An In atom (bonded to 5 O; 2.74 Å from the defect) at an O vacancy holding two H (charge +2; as one H on metal and a hydroxyl; the missing O was bonded to 2 In and 1 Zn; nearest metals In at 2.1 Å, In at 2.1 Å, Zn at 2.6 Å, Zn at 3.6 Å and Zn at 3.6 Å) in InGaZnO4 (amorphous, low density, 5.53 g/cm³) was studied in HSE06 on r2SCAN geometries (remark: such values missed their lab check, which had only other elements; a learned potential made the glass; the sign means little, as η is near 1), where its nuclear quadrupole interaction constant C_Q(¹¹⁵In) equals 147 MHz.